With DFT (PBE), we obtain for Zn substituting for Al (ZnAl) (site 2 of 5) in Ti4CoAl7 (Pmmm) (14.3% Zn) (remark: not the ground state) a lattice constant a of 3.865 Å, a lattice constant b of 3.988 Å, a lattice constant c of 11.92 Å, a mean distance from the doped site to its 12 nearest neighbours of 2.805 Å and a change in volume per atom of -0.698 %.

Calculations on a ScZn2Te3H(11-20) slab (P-6m2) (5.8 Å film) with DFT (PBEsol) yield a distance between the film's outermost nuclei of 6.465 Å and a shortest distance between two atoms of 1.917 Å.

Calculations on Br substituting for S (BrS) (6-fold site) in CuCrS2 (R3m) (1 in 14) with WC (remark: doubtful: the moment doesn't fit the electron count, so bands are partly filled on this k-mesh) yield a net spin moment of the cell of 21.48 μB and a largest spin moment on one atom of 2.788 μB.

With vdW-DF-C09, we obtain for a sheet of alpha-PtO2 (P-3m1) (1 layer) an ionization potential of 7.23 eV.